First-principles data

CuBr + Cl channel of gas-phase CuClBr dissociation by CCSD(T)//ωB97X-D3(BJ) (remark: not checked against measurements) → 0 K bond dissociation energy 2.46 eV
gas-phase dissociation HfCpMe → HfMe + Cp by B2GP-PLYP-D3(BJ)//ωB97X-D3(BJ) (remark: not checked against measurements) → 0 K bond dissociation energy 4.47 eV